According to DFT (r2SCAN), ZrSi$_{2}$ in contact with InAlP$_{2}$ (001) has a γ$_{int}$ of -0.45 J/m2. According to r2SCAN+rVV10 with HSE06 band edges, a RbAlF$_{4}$ (001)/triclinic HfZrO$_{4}$ (001) [baddeleyite (001)] stack has a VBO (RbAlF$_{4}$ − HfZrO$_{4}$) of 0.04 eV and a CBO (RbAlF$_{4}$ − HfZrO$_{4}$) of 4.33 eV. According to r2SCAN+rVV10 with HSE06 band edges, a BiFeO$_{3}$ (11$\bar{2}$0)/CaTiO$_{3}$ (001) stack has a VBO (BiFeO$_{3}$ − CaTiO$_{3}$) of 0.98 eV and a CBO (BiFeO$_{3}$ − CaTiO$_{3}$) of 0.43 eV. According to r2SCAN+rVV10, the TmIn$_{3}$ (100)/SrCO$_{3}$ (101) interface (remark: this method failed a lab check: work of separation) has a work of separation W$_{sep}$ of 0.65 J/m2.